According to LDA on r2SCAN+rVV10 geometries, a short-circuited W(110)/wurtzite AlN(0001)/W(110) capacitor (8 cation planes thick, bcc W strained to fit the film, abrupt single-domain model, polarized from bottom to top, with one N vacancy in the layer of cation plane 2 from the bottom, one per 42 Å², neutral cell) (remark: not checked against measurements) has a vacancy formation energy (relative to N2 at 0 K, uncorrected) of 5.18 eV.